Compound & Symmetry & System & Theory & Remark & Result \\
\hline
alpha-Ge & - & substitutional Ta (Ta$_\text{Ge}$), charge +1, Ta relaxed off the site, like an interstitial beside a vacancy & r2SCAN & - & closest Ta···Ge contact distance among Ge atoms adjacent to Ta or to its site before relaxation 2.54 angstrom; stretching constant k(Ta–Ge) for the nearest Ge among atoms neighboring Ta or its starting site 8.5 eV/Å²; distance r(Ta–Ge) for the 2nd to 3rd nearest of the Ge atoms adjacent to Ta or to its site before relaxation 2.60 angstrom; Ta–Ge stretching force constant for the 2nd to 3rd nearest Ge atoms among the neighbors of Ta and of its initial site 5.9 eV/Å²; interatomic distance between Ta and the 4th nearest of the germanium atoms neighboring it or its starting position 2.64 angstrom; Ta–Ge stretching force constant for the 4th nearest Ge among the neighbors of Ta and of its initial site 5.7 eV/Å² \\
Cl-doped amorphous Ga-Zn-O (one Cl_O, Ga:Zn = 5:1) & - & at an O site originally bonded to Ga at 1.85 Å, Ga at 1.85 Å, Ga at 1.89 Å & DD-PBE0 & a learned potential made the glass; not checked against measurements; one site in one model; the ion has left its site, so it's more like an interstitial near a neutral vacancy; a lower form of another sort isn't counted & (+/-) transition level below the conduction band 0.87 eV \\
trimethylgallium (TMG) on pristine RuO$_{2}$(110) & - & coverage 0.85 per nm², reacted: split into GaC2H6 (on O and Ru) and CH3 (on O), 1 Ga-C bond opened & r2SCAN+rVV10 & this method missed its lab check; the slab's magnetism is unchecked; the slab's magnetism is probably much exaggerated; other products may be lower & reactive adsorption energy from the gas (negative if exothermic) -3.13 eV \\
a regular Si-O bond near the interface of SiO2 on Si0.5Ge0.5(001) strained to Si & - & 0.8 Å into the amorphous SiO2 from interface 1, total charge 0, reaction: among the atoms of Si-O + H2O, a step that breaks O-H and forms Si-O, Si-O and O-H & r2SCAN+rVV10 & one path at one site in one model; a more direct path may be much lower; not checked against measurements & ΔE‡ (forward) 2.16 eV; activation energy for the reverse reaction, E$_{a}$,r 0.83 eV \\
an extra Pt atom in amorphous HfO2 & - & Fermi level at mid-gap & HSE06 on r2SCAN geometries & not checked against measurements; a learned potential made the glass & most stable charge state 0.00 e \\
HfAl$_{3}$ & I4/mmm, no. 139 & suspended (001)-oriented film, 1.99 nm in thickness,, D022 structure, 9 atomic layers, both faces Al-terminated, 300 K, current along [110] & PBEsol + non-self-consistent spin-orbit coupling on rescaled r2SCAN geometries & not checked against measurements & ballistic electrical conductance per unit transverse length 9.79 G₀/nm; area-specific ballistic conductance G$_{bal}$/A 0.381 ×10¹⁵ S/m²; area-normalized ballistic conductance relative to bulk 0.836; relative conductivity σ/σ$_{bulk}$ (constant-τ approximation, same τ for both) 0.590 \\
(110)-oriented AlAs surface, otherwise free of adsorbates & - & reaction CH3* + H* → CH4(g) (recombinative desorption) at two top atoms that face each other across a trough (Al-CH3 and As-H), 1.36 nm² cell & r2SCAN+rVV10 & charges from the smooth valence density & atoms-in-molecules (Bader) charge on the reacting aluminum in the activated complex 2.02 e; atoms-in-molecules (Bader) charge on the reacting arsenic in the activated complex -1.65 e; atoms-in-molecules (Bader) charge on the reacting hydrogen in the activated complex 0.16 e; atoms-in-molecules (Bader) charge on the reacting carbon in the activated complex -0.69 e \\
bixbyite In2O3 & Ia-3 & N on O's site next to N on O's site, charge +2, spin 1, about C2 symmetry, nucleus: O with 4 In at 2.10 to 2.28 Å, 3.25 Å from the atom with the most spin, mean of 2 alike & r2SCAN on HSE06 geometries & in a test radical the isotropic part was over 25% off the all-electron value & isotropic ¹⁷O hyperfine constant A$_{iso}$ -5.18 MHz; electron–nuclear dipolar coupling constant T for ¹⁷O (A∥ = A$_{iso}$ + 2T) -1.35 MHz \\
zincblende Si$_{0.5}$Ge$_{0.5}$ & - & substitutional Ni impurity at the Si site (Ni$_\text{Si}$), an ordered alloy, charge +1, spin 1/2, about C3v symmetry, nucleus: Si with 4 Ge at 2.40 Å, 7.84 Å from the atom with the most spin, mean of 3 alike & HSE06 & sensitive to the k-mesh; the isotropic part lacks core polarization & isotropic hyperfine constant a(²⁹Si) -4.67 MHz; anisotropic HF interaction constant b for ²⁹Si (defined by A∥ = a + 2b) -1.19 MHz \\
HfO$_{2}$ & Pca2$_{1}$, no. 29 & Sc–Si complex (Sc$_\text{Hf}$–Si$_\text{Hf}$), in its lowest form at each charge & r2SCAN & not checked against measurements & trace of the relaxation volume tensor for q = -2, E$_{F}$ at the VBM 4.6 Å³; ΔV$_{rel}$ (q = -2, E$_{F}$ = E$_{C}$) 1.0 Å³ \\
reaction HfCp2(NH)Cl* → HfCp2Cl* + NH* on Hf/N-terminated HfN(100) & - & - & optB88-vdW//rev-vdW-DF2 & the same calculation in rev-vdW-DF2 missed its lab check; a lower path, on which other bonds change too, may exist; the barrier may be too low, as DFT didn't follow the whole path; the barrier may be far too high, as the path may not begin at the reactant's lowest pose & activation barrier relative to the adsorbed reactant 2.01 eV \\
the reaction CH3OH* → CH2OH* + H* on Ru(0001) precovered with 9.8 CO per nm² & - & 1.02 nm² cell & RPBE//rev-vdW-DF2 & not checked against measurements & reaction energy with each species adsorbed separately 0.55 eV \\
zincblende InP & F$\bar{4}$3m, no. 216 & substitutional Cr impurity at the In site (Cr$_\text{In}$), net spin 2 μB at charge +1 and 3 μB at charge 0 & HSE06 & may be a broken-symmetry spin state; such energies were too low in their lab check & vertical emission energy for radiative electron capture at charge state +1 0.94 eV; vertical optical ionization energy, electron to the conduction band, initial charge state 0 1.32 eV; vertical optical ionization energy, hole to the valence band, initial charge state +1 0.41 eV \\
anatase TiO$_{2}$(001) with 1.6 HBr per nm² adsorbed on the clean surface & - & removal of one surface atom as H2O(g), 1.28 nm² cell & rev-vdW-DF2//r2SCAN+rVV10 & not checked against measurements; a rebuilt layer, which a real surface needn't reach; an upper bound; the starting surface has a lower form & removal energy at the easiest site found, with any ligands taken from the surface 1.47 eV \\
a single Au adatom on Hf(0001) & - & - & RPBE & the same calculation in r2SCAN+rVV10 missed its lab check on metal adatoms; the slab's magnetism may be an artefact & energy of adsorption from the free atom (negative for stable adsorption) -3.906 eV \\
aqueous reaction H15FSi10 (SMILES F[SiH]1[SiH]2[SiH2][SiH]3[SiH2][SiH]([SiH2]2)[SiH2][SiH]1[SiH2]3) + S(O)2(OH)(OOH) → H15FOSi10 (SMILES F[SiH]1O[SiH]2[SiH2][SiH]3[SiH2][SiH]([SiH2]2)[SiH2][SiH]1[SiH2]3) + H2SO4 & - & undissociated molecules at 1 mol/L in pure water, no explicit solvent & DLPNO-CCSD(T)/CBS//B3LYP-D4 plus ωB97M-V/SMD solvation & checked against only a few measurements & ΔG$_{rxn}$ at 25 °C -525.8 kJ/mol \\
short-circuited TiN(111)/Pca2_1-Hf$_{0.5}$Zr$_{0.5}$O$_{2}$(001)/TiN(111) heterostructure with each electrode terminated by its Ti plane & - & 8 cation planes thick, ordered alloy, rock-salt TiN strained to fit the film, abrupt single-domain model, polarization counted from cubic fluorite, with W in place of all the outermost cations and 1 O added for each outermost cation at its top interface & PBEsol on r2SCAN+rVV10 geometries & not checked against measurements; sensitive to spin; such voltages were far off in lab checks, mostly with the wrong sign & built-in bias from the top-minus-bottom electron barrier difference at zero electric displacement 1.50 V \\
amorphous indium-zinc oxide (2:1 In:Zn) & - & O atom (bonded to 3 In and 1 Zn; 3.34 Å from the defect) at an O vacancy holding two H (charge +2; as one H on metal and a hydroxyl; the missing O was bonded to 4 In; nearest metals In at 2.1 Å, In at 2.3 Å, In at 2.3 Å, In at 2.7 Å and Zn at 3.7 Å) & HSE06 on r2SCAN geometries & such values missed their lab check; a learned potential made the glass & ¹⁷O QCC (C_Q) 3.48 MHz \\
interstitial Ge atom in amorphous SiOC with 9% C and no H & - & charge 0, mean over cells' lowest sites & r2SCAN & the glass is a bond-switching model & electrons lost by Ge according to Bader charge analysis 0.94 e; spin moment of the whole cell (N↑ − N↓) 0.0 μB \\
polar orthorhombic (Pca21) HfO2 with Ca on 6.25% of the cation sites and W on 6.25% of the cation sites & - & stress-free, one quasi-random Hf28Ca2W2O64 cell, single domain, axis 1 the long one and 3 along the polarization as counted from fluorite & r2SCAN+rVV10 & not checked against measurements & piezoelectric modulus e$_{33}$ -1.46 C/m²; piezoelectric modulus e$_{31}$ -1.89 C/m²; piezoelectric modulus e$_{32}$ -1.49 C/m²; piezoelectric modulus e$_{15}$ -0.25 C/m²; piezoelectric modulus e$_{24}$ 0.66 C/m² \\
gas-phase dissociative electron attachment e⁻ + Cu(MeCp)2 → Cu(MeCp) + MeCp⁻ & - & - & B2GP-PLYP-D3(BJ)//ωB97X-D3(BJ) & not checked against measurements & 0 K thermochemical limit for the reaction 0.05 eV \\
W & Im-3m & free-standing 1.12 nm thick (110) film, 5 atomic layers, with 7 O atoms/nm² adsorbed in an ordered layer on the top face, 300 K, current along [1-1-1] & RPBE on rescaled r2SCAN geometries & not checked against measurements & width-normalised ballistic conductance for a chemical potential shift of -0.2 eV 11.0 G₀/nm; width-normalised ballistic conductance for a chemical potential shift of -0.1 eV 11.0 G₀/nm; width-normalised ballistic conductance for a chemical potential shift of +0.1 eV 13.1 G₀/nm; width-normalised ballistic conductance for a chemical potential shift of +0.2 eV 13.1 G₀/nm \\
monoclinic ZrO$_{2}$($\bar{1}$11), hydroxylated with 2.3 nm⁻² terminal OH, 2.3 nm⁻² bridging OH and 2.3 nm⁻² H$_{2}$O & - & reaction O-H* + SiH(NMe2)3 → O-SiH(NMe2)2* + HNMe2 (first ligand exchange), 1.33 nm² cell & r2SCAN+rVV10 & - & Si-O bond length of the newly formed bond in the product 1.62 angstrom \\
amorphous indium gallium zinc oxide with an atomic ratio of In:Ga:Zn = 3:2:1 & - & O atom (bonded to 2 In and 1 Ga; 3.00 Å from the defect) at an O vacancy holding two H (charge +2; as one H on metal and a hydroxyl; the missing O was bonded to 3 In and 1 Ga; nearest metals In at 2.1 Å, In at 2.2 Å, Ga at 2.4 Å, In at 2.4 Å and Ga at 3.7 Å) & HSE06 on r2SCAN geometries & such values missed their lab check; a learned potential made the glass & ¹⁷O QCC (C_Q) 5.41 MHz \\
layered hexagonal GaN alloyed with Zn and Zr (8.33% and 8.33% of the cation sublattice, respectively), flat layers imposed & - & clamped to the wurtzite phase's (0001) plane at -2% biaxial strain, one quasi-random Ga40Zn4Zr4N48 cell & r2SCAN+rVV10 & - & mean Ga charge state from Bader partitioning, positive for electron loss 1.68 e; mean Zn charge state from Bader partitioning, positive for electron loss 1.10 e; mean Zr charge state from Bader partitioning, positive for electron loss 2.32 e; mean N charge state from Bader partitioning, positive for electron loss -1.69 e \\
amorphous indium gallium zinc oxide with an atomic ratio of In:Ga:Zn = 3:1:1 & - & O atom (bonded to 3 In and 1 Zn; 3.28 Å from the defect) at interstitial H (charge -1; as H on metal; nearest metals Zn at 1.6 Å, In at 1.9 Å, In at 2.3 Å, Zn at 3.0 Å and Zn at 3.5 Å) & r2SCAN & not checked against measurements; a learned potential made the glass; usually not the lowest form at this charge; without the cell's charged background, about 0.2 eV higher per unit of positive charge; with the core hole its sign may differ & initial-state oxygen 1s core-electron binding energy minus its mean value in the film without defects -0.27 eV; defect-induced initial-state shift in the O 1s binding energy of the same atom -0.05 eV \\
pristine copper (111) substrate & - & N atom (bonded to 3 C and Al) of intact adsorbed AlH3(NEtMe2), coverage 1.14 per nm² & r2SCAN on r2SCAN+rVV10 geometries & at best metastable, as a reacted form is lower & Bader charge on N in the ground state -1.27 e \\
(10$\bar{1}$0) surface of GaN with one NH$_{2}$ group on each outermost gallium atom and one hydrogen atom on each outermost nitrogen atom & - & reaction N-H* + InMe3 → N-InMe2* + CH4 (first ligand exchange), 0.99 nm² cell & r2SCAN+rVV10 & not checked against measurements & adsorption energy E$_{ads}$ of the reactant (negative = exothermic) -1.14 eV; ΔE from infinitely separated reactants to infinitely separated products -1.12 eV; reaction energy at the best site found, after byproduct desorption and relative to the separated reactants -1.95 eV; energy change on going from infinitely separated reactants to surface-bound products, before any desorb -1.38 eV; volatile by-product desorption energy 0.25 eV \\
zincblende ZnSe & F$\bar{4}$3m, no. 216 & substitutional H impurity at the Se site (H$_\text{Se}$), charge +1, H relaxed off the site, no free-carrier scattering, 1e20 defects/cm³ & HSE06 (partly with r2SCAN force constants) + T-matrix and Boltzmann transport & the same calculation in r2SCAN missed its lab check on dopants that give free carriers; the defect's scattering is probably a little low & mean defect scattering rate of 0.5 THz phonons 0.34 ns⁻¹; mean defect scattering rate of 1 THz phonons 8.9 ns⁻¹; mean defect scattering rate of 1.5 THz phonons 66 ns⁻¹; mean defect scattering rate of 2 THz phonons 70 ns⁻¹; mean defect scattering rate of 3 THz phonons 74 ns⁻¹ \\
reaction Ir(CH2CHCHCH2)(Cp)* → Ir(CH2CHCHCH2)* + (Cp)* on Ir(111) precovered with 7.4 O per nm² & - & 1.61 nm² cell & r2SCAN+rVV10//rev-vdW-DF2 & the same calculation in rev-vdW-DF2 missed its lab check on clean surfaces' barriers; DFT didn't follow the whole path & activation barrier relative to the adsorbed reactant 1.36 eV \\
inward diffusion of hydrogen at the Si-terminated (10$\bar{1}$1) face of hexagonal MoSi$_{2}$ & - & 1.4 H atoms/nm², from its most stable site on the surface to that up to 2.15 Å deep, no tunneling & rev-vdW-DF2 + harmonic transition-state theory & not checked against measurements & base-10 logarithm of the rate constant in s⁻¹ at 200 °C 1.9; base-10 logarithm of the rate constant in s⁻¹ at 300 °C 3.9; base-10 logarithm of the rate constant in s⁻¹ at 400 °C 5.4 \\
periclase (MgO) & - & Ti–H complex (Ti$_\text{Mg}$–H$_\text{i}$), charge 0, spin 1/2, about Cs symmetry, nucleus: Ti with 1 H at 1.62 Å and 6 O at 2.15 to 2.18 Å, part of the defect and with the most spin & PBEsol on HSE06 geometries & not checked against measurements & ⁴⁷Ti quadrupolar coupling constant 43.9 MHz \\